Task: estimate the CHGNet 0.3.0 (machine-learned potential) result for Mo1 N6 Nb5 (P-6m2, #187) (biaxially strained by -2% in the (0001) plane).
Answer: energy difference ΔE with respect to the unstrained lattice 7.123 meV/atom and mean in-plane stress (negative in compression) -6.208 GPa

Q: What does DFT-LDA give for Al1 N6 Sc3 Y2 (P3m1, #156) (biaxially strained by +1% in the (0001) plane)?
A: The energy difference ΔE with respect to the unstrained lattice is 3.134 meV/atom and the mean in-plane stress (negative in compression) is 4.494 GPa.

Q: What does DFT (PBEsol) give for Ga3Al3P4As2 (Pmm2) (+2% uniaxial strain along [010], other dimensions held)?
A: The energy difference ΔE with respect to the unstrained lattice is 3.868 meV/atom and the uniaxial stress σ (positive in tension) is 2.870 GPa.

Q: What does MACE-MPA-0 (machine-learned potential) give for Nd1 O1 Sb1 Zn1 (P4/nmm, #129) (biaxially strained by -0.75% in the (001) plane)?
A: The energy difference ΔE with respect to the unstrained lattice is 0.988 meV/atom and the mean in-plane stress (negative in compression) is -1.018 GPa.